{"formula": "Al substituting for Hf near the a-HfO2/a-Al2O3 interface", "case": "layer: amorphous HfO2, distance from interface 2: 1.1 Å, bonded atoms: 6 O", "xc": "HISS", "remark": "one site in one model; includes a wider rearrangement of the stack; involves a charge at which the stack's own anions bond to each other; not converged with the cell's size; the same calculation in HSE06 missed its lab check", "thermodynamic charge-state transition energy (+1/-1) measured from the valence band top of amorphous HfO2 [eV]": 1.62}
{"formula": "H interstitial near the amorphous HfO2/amorphous SiO2 interface", "case": "within amorphous HfO2, 0.8 Å off interface 1, attached to 1 O in charge state q = +1, to 2 Hf in charge state q = -1", "xc": "HISS", "remark": "one site in one model; a metastable level in HSE06; the H stays a proton, with its electrons on the stack's own atoms; the same calculation in HSE06 missed its lab check", "thermodynamic charge-state transition energy (+1/0) measured from the valence band top of amorphous HfO2 [eV]": 5.50, "thermodynamic charge-state transition energy (0/-1) measured from the valence band top of amorphous HfO2 [eV]": 3.01}